First-principles data

* Cs3AlCH2Te2 in Pbca: r2SCAN meta-GGA density 3.95 g/cm³, energy above competing phases 49 meV/atom, cohesive energy 3.27 eV/atom
* VWIr6 in P-6m2: r2SCAN meta-GGA density 20.40 g/cm³, energy above competing phases -8 meV/atom, cohesive energy 7.37 eV/atom, states at Fermi level 0.48 per eV per atom
* CuGeAsTe in P21/c: r2SCAN meta-GGA volume 25 Å³/atom
* Cu3BO3 in R-3c: r2SCAN meta-GGA volume 12 Å³/atom
* PbCuOTe in P4/nmm: r2SCAN meta-GGA least plasma energy over polarisations 1.74 eV, ratio of the second-greatest to the greatest of the three principal plasma energies 1, share of sunlight that a flat surface absorbs 64 %, transmittance of daylight through a film 200 nm thick 16 %, plasmonic quality −ε1/ε2 at 555 nm 0.00, reflectance at 555 nm 10 %
* LiAlTe2 in I-42d: HSE06, on the structure from r2SCAN+rVV10, of the electrons alone, at long wavelengths refractive index in HSE06 2.356, birefringence in HSE06 0.050
* TcI3 in Pmmn: HSE06 hybrid DFT computed band gap 1.4 eV
* delafossite CuAlO2 in R-3m: r2SCAN+U shear modulus 83 GPa, Young's modulus 217 GPa